Relaxed structures from a DFT study of Zn2SnO4 (P4122) with Mo on 6.25% of the Sn sites (7.7×10²⁰ cm⁻³); periodic array of neutral dopants, at the undoped r2SCAN lattice

They can include metastable forms, forms that only their symmetry keeps from distorting, and reference structures, such as a clean host or a free molecule. Many lattices were held, and may come from another functional.

A doped cell (1 Mo, 64 O, 15 Sn and 32 Zn atoms, net moment 2 μB), relaxed in r2SCAN on the undoped crystal's lattice:
112
Lattice="6.133 6.133 8.6148 6.133 -6.133 -8.6148 -6.133 6.133 -8.6148" pbc="T T T"
Zn 1.571 1.551 -14.004
Sn 3.066 -1.435 -12.912
O 1.562 -0.064 -12.863
O 2.926 -1.581 -10.843
Zn 1.375 -0.002 -10.764
Sn 1.432 3.065 -10.767
O 0.057 1.566 -10.712
O 2.925 1.575 -10.684
Zn 4.584 -1.557 -9.694
Zn -1.558 4.575 -9.702
Zn 4.584 4.578 -9.692
O 1.564 0.06 -8.665
O 1.574 2.927 -8.696
O 4.569 0.06 -8.564
Zn -0.001 1.38 -8.613
Sn 3.066 1.431 -8.615
O 4.559 -3.206 -8.535
O -1.58 2.938 -8.531
O 4.559 2.927 -8.533
Zn -4.575 4.575 -7.528
Zn 1.549 4.578 -7.537
O 6.085 -4.568 -6.532
Sn 4.705 -3.068 -6.465
Zn 4.758 -0.002 -6.466
O -0.062 1.568 -6.515
O 3.208 1.575 -6.546
O 6.076 1.566 -6.518
Sn -1.434 3.069 -6.458
Sn 4.701 3.065 -6.463
Zn 4.757 6.133 -6.465
O 3.207 -1.581 -6.387
O 6.077 -1.567 -6.413
O -2.929 4.556 -6.371
O -0.074 4.581 -6.414
O 3.205 4.556 -6.384
O 6.074 4.568 -6.409
Zn -1.408 6.144 -6.448
Zn 1.557 1.558 -5.388
Zn 7.689 1.554 -5.383
Zn 1.55 7.688 -5.394
O 4.559 -2.931 -4.395
O 4.571 -0.064 -4.366
O -1.577 3.202 -4.386
O 4.558 3.206 -4.392
O 4.57 6.075 -4.368
Sn 3.067 -1.435 -4.318
Zn 6.136 -1.382 -4.311
Sn 9.2 -1.43 -4.3
O 1.563 -0.067 -4.273
Zn 0.001 4.75 -4.305
Sn 3.066 4.703 -4.315
Zn 6.13 4.751 -4.303
O -1.563 6.066 -4.342
O 1.564 6.075 -4.26
O 7.708 -2.927 -4.222
O 7.696 -0.058 -4.246
O 1.574 3.209 -4.23
O 7.707 3.202 -4.22
Zn -1.55 1.555 -3.221
Zn 4.562 1.551 -3.226
Zn -1.557 7.691 -3.227
Zn 4.577 7.687 -3.232
O 2.929 -1.577 -2.243
O 6.192 -1.565 -2.206
O 9.061 -1.577 -2.23
Zn 1.408 0.012 -2.167
Sn 1.454 3.06 -2.155
O 0.071 4.56 -2.203
O 2.934 4.562 -2.245
O 6.189 4.566 -2.201
Zn 1.381 6.131 -2.156
Sn 1.434 9.202 -2.156
Zn 7.509 0.001 -2.15
O 0.065 1.562 -2.078
O 2.914 1.551 -2.09
O 6.18 1.565 -2.082
O 9.058 1.575 -2.068
Sn 7.561 3.064 -2.149
O 0.062 7.7 -2.1
O 2.928 7.712 -2.071
Zn 4.57 4.573 -1.072
O 7.689 0.063 -0.052
O 1.635 2.928 -0.084
O 7.707 2.927 -0.08
O 1.567 6.195 -0.055
O 1.58 9.071 -0.083
O 1.62 0.079 -0.033
O 4.513 0.079 0.033
Zn 0.012 1.391 -0.003
Mo 3.066 1.419 0
Zn 6.121 1.391 0.003
Sn 9.199 1.431 0
Zn 0.001 7.513 -0.002
Sn 3.066 7.569 0
O 10.71 0.063 0.052
O 4.498 2.928 0.084
O 4.566 6.195 0.055
Zn 1.563 4.573 1.072
Zn 7.682 4.576 1.079
O 3.219 1.551 2.09
O 6.068 1.562 2.078
O 9.341 1.575 2.068
O 3.205 7.712 2.071
Sn 4.679 3.06 2.155
O 3.199 4.562 2.245
O 6.062 4.56 2.203
Zn 4.752 6.131 2.156
O 4.559 3.209 4.23
Zn 6.132 4.75 4.305
O 4.569 6.075 4.26
O 7.71 3.202 4.386
O 6.207 4.581 6.414
